Simulation summary

According to DFT (PBEsol), the tetragonal PtNi<sub>2</sub>(001) surface (space group I4<sub>1</sub>/amd) (11.0 Å film) has a near-Fermi-level density of states (DOS, window half-width ≈ 0.2 eV) of 1.509 states/eV per atom, a spin polarization near E<sub>F</sub> of -62.58 % and a largest local magnetic moment (spin contribution) of 0.799 Bohr magnetons. According to DFT (r2SCAN), a neutral Pd antisite on the Fe site in tetragonal Fe<sub>2</sub>RhPd (space group P4/mmm) (32-atom cell) has a mean radial shift ⟨Δr⟩ of the defect's first neighbours (negative if inward) of 0.019 Å and a largest displacement magnitude among host-lattice atoms of 0.070 Å. According to DFT (PBEsol), the (110) surface of Au2GaSn2 (space group Cmc21) (8.1 Å film) has a workfunction of 4.2 eV. At the DFT (PBEsol) level, monoclinic Ca<sub>2</sub>CuGe<sub>2</sub> (space group C2/m) shows a volume per atom of 21 Å3/atom.